wurtzite aluminium nitride (No. 186), Zn substitutional on Al paired with an Y substitutional on Al, charge 0, spin 1/2, about Cs symmetry by HSE -> total net spin on aluminum atoms 0.00 electrons, total net spin on nitrogen atoms 0.94 electrons, total net spin on yttrium atoms 0.03 electrons, total net spin on zinc atoms 0.03 electrons
alpha-aluminum(III) oxide (No. 167), N substitutional on O paired with a Hf substitutional on Al, charge -1, spin 1/2, about C1 symmetry by PBEsol on HSE06 geometries -> total net spin on aluminum atoms 0.12 electrons, total net spin on hafnium atoms 0.51 electrons, total net spin on nitrogen atoms 0.00 electrons, total net spin on oxygen atoms 0.38 electrons